Computed values

* Fe2Co2Al7 (space group R-3m), u: 5.6, double counting: fixed, bands: pbesol, kelvin: 600: PBEsol+DMFT at 600 K with U = 5.6 eV and a fixed double counting, paramagnetic gap in the paramagnetic DMFT spectral function 0.0 eV, mass renormalisation factor within DMFT 2.01, DMFT electronic specific heat coefficient per formula unit 37.9 mJ/(mol K²), largest dynamically screened local magnetic moment along a single axis in the paramagnetic phase (DMFT) 1.00 Bohr magnetons, largest equal-time local moment along one axis in DMFT 1.88 Bohr magnetons
* Fe4Al3Ge (space group Pmmm): r2SCAN+DMFT at 600 K with a fixed double counting, paramagnetic gap in the paramagnetic DMFT spectral function 0.0 eV, largest equal-time local moment along one axis in DMFT 2.07 Bohr magnetons, DMFT local moment m<sub>loc</sub> on long timescales 1.40 Bohr magnetons
* Ru<sub>5</sub>ZnSi<sub>4</sub> (space group P4/mmm, no. 123): PBEsol+DMFT at 600 K with a fixed double counting, paramagnetic gap in the paramagnetic DMFT spectral function 0.0 eV, mass renormalisation factor within DMFT 1.10, DMFT electronic specific heat coefficient per formula unit 7.5 mJ/(mol K²), DMFT instantaneous local magnetic moment 1.406 Bohr magnetons, DMFT local moment m<sub>loc</sub> on long timescales 0.06 Bohr magnetons
* Ti<sub>2</sub>Sn (space group P6<sub>3</sub>/mmc, no. 194): PBEsol+DMFT at 600 K with a fixed double counting, paramagnetic gap in the paramagnetic DMFT spectral function 0.0 eV
* LaNiGa (space group Pnma, no. 62), double counting: fixed, bands: r2scan, kelvin: 600: r2SCAN+DMFT at 600 K with a fixed double counting, paramagnetic gap in the paramagnetic DMFT spectral function 0.0 eV, mass renormalisation factor within DMFT 1.13, DMFT electronic specific heat coefficient per formula unit 5.1 mJ/(mol K²), largest dynamically screened local magnetic moment along a single axis in the paramagnetic phase (DMFT) 0.07 Bohr magnetons, largest equal-time local moment along one axis in DMFT 1.01 Bohr magnetons
* Sc<sub>6</sub>Ni<sub>2</sub>Rh (space group Immm, no. 71): PBEsol+DMFT at 600 K with a fixed double counting, paramagnetic gap in the paramagnetic DMFT spectral function 0.0 eV, mass renormalisation factor within DMFT 1.04, DMFT electronic specific heat coefficient per formula unit 21.9 mJ/(mol K²), largest equal-time local moment along one axis in DMFT 1.19 Bohr magnetons, largest dynamically screened local magnetic moment along a single axis in the paramagnetic phase (DMFT) 0.05 Bohr magnetons
* MnGaSi (space group P4/nmm, no. 129), double counting: fixed, bands: pbesol, kelvin: 600: PBEsol+DMFT at 600 K with a fixed double counting, paramagnetic gap in the paramagnetic DMFT spectral function 0.0 eV, largest dynamically screened local magnetic moment along a single axis in the paramagnetic phase (DMFT) 1.80 Bohr magnetons, largest equal-time local moment along one axis in DMFT 2.51 Bohr magnetons
* FeSbO<sub>2</sub>F<sub>2</sub> (space group C2/c, no. 15), double counting: following, bands: pbesol, kelvin: 600: PBEsol+DMFT at 600 K with no U on the anions, paramagnetic gap in the paramagnetic DMFT spectral function 2.78 eV, largest dynamically screened local magnetic moment along a single axis in the paramagnetic phase (DMFT) 4.68 Bohr magnetons, largest equal-time local moment along one axis in DMFT 4.71 Bohr magnetons
* CrTi<sub>3</sub>S<sub>6</sub> (space group R-3, no. 148): PBEsol+DMFT at 600 K with a fixed double counting, paramagnetic gap in the paramagnetic DMFT spectral function 0.0 eV, largest equal-time local moment along one axis in DMFT 3.71 Bohr magnetons, largest dynamically screened local magnetic moment along a single axis in the paramagnetic phase (DMFT) 3.50 Bohr magnetons
* kagome Fe3Sn2 (space group R-3m): r2SCAN+DMFT at 600 K with a fixed double counting, paramagnetic gap in the paramagnetic DMFT spectral function 0.0 eV, DMFT instantaneous local magnetic moment 2.232 Bohr magnetons, DMFT local moment m<sub>loc</sub> on long timescales 1.58 Bohr magnetons
* Fe<sub>3</sub>Co<sub>4</sub>Al (space group P4/mmm, no. 123): r2SCAN+DMFT at 600 K with a fixed double counting, paramagnetic gap in the paramagnetic DMFT spectral function 0.0 eV, largest equal-time local moment along one axis in DMFT 2.73 Bohr magnetons, largest dynamically screened local magnetic moment along a single axis in the paramagnetic phase (DMFT) 2.48 Bohr magnetons
* NbCo<sub>2</sub>Pd (space group R-3m, no. 166): PBEsol+DMFT at 600 K with a fixed double counting, paramagnetic gap in the paramagnetic DMFT spectral function 0.0 eV, mass renormalisation factor within DMFT 1.64, DMFT electronic specific heat coefficient per formula unit 18.0 mJ/(mol K²), largest equal-time local moment along one axis in DMFT 1.76 Bohr magnetons, largest dynamically screened local magnetic moment along a single axis in the paramagnetic phase (DMFT) 0.40 Bohr magnetons